First-principles data

formula & symmetry & system & functional & remark & result \\
\hline
an adlayer of CO on W(110) & - & 1.14 nm² cell & RPBE//rev-vdW-DF2 & - & E$_{ads}$ per adsorbate at 0.9 nm⁻² (average, negative = bound) -1.52 eV; E$_{ads}$ per adsorbate at 3.5 nm⁻² (average, negative = bound) -1.52 eV; E$_{ads}$ per adsorbate at 5.3 nm⁻² (average, negative = bound) -1.52 eV; E$_{ads}$ per adsorbate at 7.0 nm⁻² (average, negative = bound) -1.50 eV; E$_{ads}$ per adsorbate at 8.8 nm⁻² (average, negative = bound) -1.48 eV; E$_{ads}$ per adsorbate at 10.5 nm⁻² (average, negative = bound) -1.45 eV \\
P substituting for one Nb atom at a depth of 3.3 Å in Si-terminated NbSi$_{2}$(10$\bar{1}$2) & - & phosphorus relaxes away from the ideal site & r2SCAN+rVV10 on rescaled rev-vdW-DF2 geometries & the same calculation in rev-vdW-DF2 missed its lab check on pure metals; metastable, as a structure with a displaced host atom lies lower; reference state: metastable, as a structure with a displaced host atom lies lower & solute segregation energy (zero at the corresponding site 4.1 Å deep, negative where this site is more stable) -0.59 eV \\
TaC & Fm-3m & Mn migration by the vacancy mechanism, on C's site, paired with a vacancy of C & optB86b-vdW on r2SCAN geometries & the same calculation in r2SCAN missed its lab check & E$_{a}$ for diffusion at constant c$_{v}$ 2.00 eV \\
aqueous half-reaction [RuO4] + H2O + H⁺ + e⁻ ⇌ [RuO3(OH)(H2O)] & - & - & PBE0-D3(BJ)/SMD//B3LYP-D4 with no outer waters & the same calculation in ωB97M-V/SMD missed its lab check; the method's mean absolute error on like measurements is 0.38 V & standard reduction potential E° versus the standard hydrogen electrode 0.91 V \\